| compound | symmetry | theory | V/N [Å³ per atom] |
|---|---|---|---|
| Fe2CoAl4 | I4/mmm | r²SCAN | 13 |
| Fe5Ni7 | C2/m | r²SCAN | 11 |
| Li3Cr4O8 | R-3m | r²SCAN+U | 9 |
| Ca4ZnO5 | I4 | r²SCANh | 13 |